Simulation summary

1. CV2 [P-3m1]: DFT-LDA (remark: doubtful: it includes the strain energy of another functional's geometry) formation energy -0.52 eV per atom [measured: CV2 (β, hexagonal, P63/mmc): formation enthalpy -147.4 kJ/mol (298 K)]